Simulation summary

According to RPBE + harmonic transition-state theory on rescaled r2SCAN geometries and vibrations, B interstitial migration in WC in P-6m2, No. 187 (B displacing C from its site, fast in-plane direction in (001), B2H6 and H2 each at 1 bar, dilute, no compound formed) (remark: not checked against measurements; a lower path may have been missed) has a common logarithm of the permeability coefficient in atoms per metre per second at 100 °C of -39.6.
At the r2SCAN + harmonic transition-state theory level, I interstitial migration in RhSi in Pnma, No. 62 (in its stable configuration I displaces Si and occupies its site, along [010], where diffusion is fastest, HI and H2 partial pressures of 1 bar each, dilute limit assumed, compound formation neglected) (remark: not checked against measurements; the lowest interstitial has a host atom off its site, which may take a high barrier to reach; the small cell strains the interstitial, raising its energy; the small cell strains the saddle, raising its energy; one saddle of the network is mostly a move of host atoms, with an assumed prefactor; a lower path may have been missed) shows a common logarithm of the permeability coefficient in atoms per metre per second at 100 °C of -104.9, a common logarithm of the permeability coefficient in atoms per metre per second at 400 °C of -50.9 and a common logarithm of the permeability coefficient in atoms per metre per second at 800 °C of -25.7.
At the r2SCAN + harmonic transition-state theory level, C interstitial migration in Ta4N3 in I4/mmm, No. 139 (C displacing N from its site, fast in-plane direction in (001), CH4 and H2 each at 1 bar, dilute, no compound formed) (remark: not checked against measurements; a lower path may have been missed; beyond the dilute limit, so only a formal value) shows a common logarithm of the permeability coefficient in atoms per metre per second at 400 °C of -7.9 and a common logarithm of the permeability coefficient in atoms per metre per second at 800 °C of 5.7.
At the r2SCAN + harmonic transition-state theory level, H interstitial migration in Ta in P42/mnm, No. 136 (tunneling neglected, fastest direction, almost isotropic, at 1 bar H2, assuming a dilute solution and no compound formation) (remark: this method missed its lab check on activation energies; beyond the dilute limit, so only a formal value) shows a common logarithm of the permeability coefficient in atoms per metre per second at 100 °C of 20.2, a common logarithm of the permeability coefficient in atoms per metre per second at 400 °C of 19.6 and a common logarithm of the permeability coefficient in atoms per metre per second at 800 °C of 19.2.
At the r2SCAN+rVV10 + harmonic transition-state theory on rescaled r2SCAN geometries and vibrations level, S interstitial migration in Ni3Si in Pm-3m, No. 221 (at 1 bar S2, assuming a dilute solution and no compound formation) (remark: not checked against measurements; the small cell strains the interstitial, raising its energy; the small cell strains the saddle, raising its energy; one hop wasn't confirmed by a DFT saddle, so a barrier may be higher) shows a common logarithm of the permeability coefficient in atoms per metre per second at 100 °C of -37.2, a common logarithm of the permeability coefficient in atoms per metre per second at 400 °C of -12.8 and a common logarithm of the permeability coefficient in atoms per metre per second at 800 °C of -1.5.
At the r2SCAN + harmonic transition-state theory level, S interstitial migration in IrO2 in P42/mnm, No. 136 (in its stable configuration S displaces O and occupies its site, along [001], where diffusion is fastest, H2S and H2 partial pressures of 1 bar each, dilute limit assumed, compound formation neglected) (remark: not checked against measurements) shows a common logarithm of the permeability coefficient in atoms per metre per second at 100 °C of -60.8, a common logarithm of the permeability coefficient in atoms per metre per second at 400 °C of -25.0 and a common logarithm of the permeability coefficient in atoms per metre per second at 800 °C of -8.2.
At the r2SCAN + harmonic transition-state theory level, O interstitial migration in RuTi in Pm-3m, No. 221 (at 1 bar O2, assuming a dilute solution and no compound formation) (remark: not checked against measurements; beyond the dilute limit, so only a formal value) shows a common logarithm of the permeability coefficient in atoms per metre per second at 100 °C of 13.8, a common logarithm of the permeability coefficient in atoms per metre per second at 400 °C of 15.8 and a common logarithm of the permeability coefficient in atoms per metre per second at 800 °C of 16.8.
At the PBEsol + harmonic transition-state theory on rescaled r2SCAN geometries and vibrations level, S interstitial migration in MoSi2 in I4/mmm, No. 139 (direction of maximum diffusivity, lying in (001), in 1 bar H2S + 1 bar H2, extrapolated from the dilute limit ignoring compound formation) (remark: not checked against measurements) shows a common logarithm of the permeability coefficient in atoms per metre per second at 100 °C of -78.7, a common logarithm of the permeability coefficient in atoms per metre per second at 400 °C of -34.9 and a common logarithm of the permeability coefficient in atoms per metre per second at 800 °C of -14.5.
According to r2SCAN + harmonic transition-state theory, He interstitial migration in Ti5Si3 in P63/mcm, No. 193 ([001] direction (fastest transport), He partial pressure 1 bar, extrapolated from infinite dilution, compounds not considered) (remark: not checked against measurements) has a common logarithm of the permeability coefficient in atoms per metre per second at 100 °C of -18.6, a common logarithm of the permeability coefficient in atoms per metre per second at 400 °C of -2.6 and a common logarithm of the permeability coefficient in atoms per metre per second at 800 °C of 4.8.
At the PBEsol + harmonic transition-state theory on rescaled r2SCAN geometries and vibrations level, F interstitial migration in ZrB2 in P6/mmm, No. 191 (along the fastest axis, which lies in the (001) plane, F2 pressure of 1 bar, dilute-solution approximation, ignoring compound phases) (remark: not checked against measurements) shows a common logarithm of the permeability coefficient in atoms per metre per second at 100 °C of -38.8, a common logarithm of the permeability coefficient in atoms per metre per second at 400 °C of -13.7 and a common logarithm of the permeability coefficient in atoms per metre per second at 800 °C of -1.9.
According to PBEsol + harmonic transition-state theory on rescaled r2SCAN geometries and vibrations, O interstitial migration in V2N in P-31m, No. 162 (direction of maximum diffusivity, lying in (001), in 1 bar H2O + 1 bar H2, extrapolated from the dilute limit ignoring compound formation) (remark: not checked against measurements; one saddle of the network is mostly a move of host atoms, with an assumed prefactor) has a common logarithm of the permeability coefficient in atoms per metre per second at 100 °C of -5.0, a common logarithm of the permeability coefficient in atoms per metre per second at 400 °C of 6.0 and a common logarithm of the permeability coefficient in atoms per metre per second at 800 °C of 11.3.